Within DFT-r2SCAN, LaRhNiSi2 (P4/nmm) is found to have a unit-cell parameter a of 4.113 Å, a lattice parameter c of 9.865 Å, a crystallographic density D$_{x}$ of 7.098 g/cm³, an avg. NN distance r$_{NN}$ of 2.538 Å and a shortest interatomic distance of 2.368 Å.
CoNiPdSi$_{6}$ (P3m1) was studied in DFT-HSE06 (remark: doubtful), where its DOS within ~0.4 eV of E$_{F}$ equals 0.151 states/eV per atom.
Within TM, the (10-11) surface of Ga$_{2}$Ru$_{2}$V$_{3}$ (R-3m) (3.6 Å thin film) is found to have a work function Φ of 4.76 eV.
Within PET-OMat-S (machine-learned potential), neutral Co on the vanadium site (Co$_{\mathrm{V}}$) in Co$_{4}$VZr (F-43m) (supercell size: 24 atoms, reference: pure elements) is found to have a ΔE$_{f}$ of 0.21 eV.
The (110) surface of B19 IrW (Pmma) (8.2 Å thin film) was studied in DFT-PBEsol, where its work function Φ equals 4.63 eV.
The (001) surface of BaCaPt (P4/nmm) (16.1 Å thin film) was studied in r²SCAN+SOC, where its work function Φ equals 2.53 eV.
A (0001) slab of La$_{2}$Pt$_{6}$Zn (approximately 12 Å thick, indexed in the ordered unit cell, with Ni on the outermost Pt sites) was studied in DFT-PBEsol, where its work function Φ equals 4.53 eV.
Within DFT-PBEsol, the (110) surface of Al$_{4}$Mn (I4/m) (13.2 Å thin film) is found to have an E$_{surf}$ of 1.54 J m⁻².